Calculated properties

AlGaSi6As2 [R3m, rhombohedral]
functional: r²SCAN+rVV10
volume per atom: 21.1 A^3/atom

Cu$_{2}$GaAlSe$_{4}$ [I$\bar{4}$2m]
functional: DFT-r2SCAN
volume per atom: 21.7 A^3/atom